compound  space group  system  method  remark  result
beta-Sn3N4  P63/m  Ge substituting for N (site 1 of 2), 1 in 16  r2SCAN meta-GGA  doubtful  net spin magnetization integrated over the cell 0.333 μ_B; largest local magnetic moment (spin contribution) 0.023 μ_B
LaSb$_2$As$_3$  P$\bar{6}$m2, hexagonal  -  DFT (PBE)  -  a-axis length 4.168 Å; length of lattice vector c 10.71 Å
Ba$_2$MnO$_3$  C2/c, monoclinic  (001) surface, 6.3 Å slab  DFT (PBE)  not the ground state  surface energy σ 0.61 J/m^2
NbRu$_2$Al  P4/mmm, tetragonal  -  MACE-MPA-0 (machine-learned potential)  -  minimum optical phonon frequency ω$_{min}$ at the Γ point (imaginary modes negative) 151.8 cm⁻¹
CoNiSi$_2$  P4/mmm, tetragonal  (110) surface, 11.8 Å slab  DFT (PBE)  -  electron work function 4.76 eV
Sc$_2$In$_4$AlGaN$_8$  Amm2, orthorhombic  -  r2SCAN meta-GGA  doubtful: it includes the strain energy of another functional's geometry  ΔE$_f$ -0.61 eV per atom
3R-CuAlO$_2$  -  neutral antisite copper on the aluminum sublattice, +0.8% biaxial (0001) strain, 28-atom supercell, elemental reference states  DFT (PBEsol)  -  ΔE$_f$ 6.39 eV
Al$_5$P$_4$As  R3m, rhombohedral  sulfur substitutional on arsenic, substitution level 1/4  PET-OMAD-S (machine-learned potential)  -  energy of substitution -1.06 eV
VNbO$_5$  P2/m, monoclinic  -  PET-OMat-S (machine-learned potential)  -  atomic volume 16.8 Å^3/atom
GeBi$_2$Te$_4$  -  neutral antisite bismuth on the germanium sublattice in a sheet, +1% in-plane biaxial strain, 28-atom supercell  DFT (PBEsol)  doubtful  electron work function 4.49 eV
Zn$_2$GeSiN$_4$  Pc, monoclinic  neutral missing silicon atom, 32-atom simulation cell, with respect to the elemental phases  DFT (PBEsol)  -  ΔE$_f$ 11.44 eV
KCO$_2$  Pbam, orthorhombic  (010) surface, 11.1 Å slab  DFT (PBEsol)  doubtful: it includes the strain energy of another functional's geometry  surface energy σ 1.49 J/m^2